First-principles data

A (001) film of chromium phosphide CrP4 (about 11 Å thick, with As for the outermost P) was studied in vdW-DF-cx, where its E_vac − EF equals 5.05 eV.